First-principles data

formula, space group, case, method, remark, result
Cu2Ga2SeTe3, P1, -, HSE06, -, theoretical band gap 1.3 eV
Tl2CdPbS4, "I-42m, tetragonal", -, HSE06, -, theoretical band gap 1.3 eV
FrAgSnCl2F4, C2, +0.8% biaxial strain in the (001) plane, r2SCAN+rVV10, -, volume 25 Å³/atom
LiTaPt2, "P4/mmm, tetragonal", -, MACE-MPA-0 (machine-learned potential), -, volume 15 Å³/atom
RbLi2AsCl6, R-3, -, SevenNet-l3i5 (machine-learned potential), -, bulk modulus 14 GPa
CsNa2As, Fm-3m, -, GGA-PBEsol, doubtful, mean electronic relative permittivity 9.818; long-wavelength refractive index (mean over directions) 3.133
Co3CuO, "Pm-3m, cubic", -, PBEsol+DMFT, -, largest lasting moment of a d shell in the paramagnet 1.120 μB; largest instantaneous moment of a d shell 1.632 μB; mass enhancement of the quasiparticles 4.242
Zr2VGe6, C222, -, r2SCAN+SOC, -, volume 17 Å³/atom
TiVMo2N4, P3m1, -, r²SCAN, -, volume 10 Å³/atom
ZnInAlTe4, "I-4, tetragonal", -, HSE06, -, theoretical smallest direct gap 1.896 eV
Pt2MoTeSe5, "Cm, monoclinic", -, optPBE-vdW, -, density of states within about 0.2 eV of the Fermi level 0.226 states/eV per atom
Mo5WRu4, P4/mmm, -, MS1, doubtful: it includes the strain energy of another functional's geometry, formation energy 0.2 eV/atom
CaNiAl4Ge2, "R-3m, rhombohedral", -, PET-OMat-S (machine-learned potential), -, volume 19 Å³/atom
Cr6SnSi, R-3, -, SCAN+rVV10, -, density of states within about 0.4 eV of the Fermi level 0.811 states/eV per atom
Pd4Co5Ni, "P-6m2, hexagonal", -, MACE-MPA-0 (machine-learned potential), -, bulk modulus 178 GPa
LaCuO3, R-3c, "+1% biaxial strain in the (0001) plane, other dimensions held", AM05, -, density of states within about 0.2 eV of the Fermi level 0.292 states/eV per atom